Simulation summary

| formula | system | functional | remark | result |
|---|---|---|---|---|
| gas-phase fragmentation of precursor ion Re(OH)2⁺ to product ion Re(OH)⁺ and neutral OH | - | ωB97M-V//ωB97X-D3(BJ) | not checked against measurements; includes a large, rough spin-orbit shift; a ground state's spin is unsure | dissociation energy at 0 K 4.86 eV |
| reaction tmeda* → CH3N(CH2)CH2CH2N(CH3)CH3* + H* on Al/Ni-terminated NiAl(110) | tmeda: tetramethylethylenediamine | RPBE//rev-vdW-DF2 | the reactant is unbound in this method, so this means little | energy barrier for the surface reaction from the adsorbed initial state 1.46 eV |
| W-doped InGaZnO4 (R3m, 11.1% of Zn sites substituted, 1.4×10²¹ cm⁻³) | crystal with Ga and Zn in separate layers, periodic array of neutral dopants, at the undoped r2SCAN lattice, site symmetry m, no spin-orbit coupling | r2SCAN meta-GGA | not checked against measurements | magnetic moment per dopant atom 2.05 Bohr magnetons; local spin moment m_W 1.49 Bohr magnetons; magnetic moment on the ligands of W 0.13 Bohr magnetons |
| wurtzite GaN(0001) capacitor with N-terminated MoN(0001) electrodes under short-circuit boundary conditions | 8 cation planes thick, NiAs-type MoN strained to fit the film, abrupt single-domain model | r2SCAN+rVV10 | this method missed its lab check; an electrode reconstructed; carriers spilled into the film in r2SCAN+rVV10, so barriers and fields reflect a pinned band edge, not the interface; includes any change in the interface's bonding | change in the interfacial barrier EC − EF on ferroelectric switching (P away from minus toward the electrode) -2.38 eV; Φn(P away from electrode) − Φn(P toward electrode), scaled to a thick film -2.18 eV; λ_eff -0.072 Å |